r²SCAN run on orthorhombic Hf2TiRh3 (#71) finished: states at the Fermi level = 0.44 per eV per atom
r²SCAN run on monoclinic BiTa(P2O7)2 (#14) finished: field gradient Vzz (Bi) = 19.0 ×10²¹ V/m², field gradient's asymmetry (Bi) = 0.58, quadrupole coupling size (Bi) = 194 MHz, highest NQR line (Bi) = 31.4 MHz, field gradient Vzz (Ta) = -17.5 ×10²¹ V/m², field gradient's asymmetry (Ta) = 0.11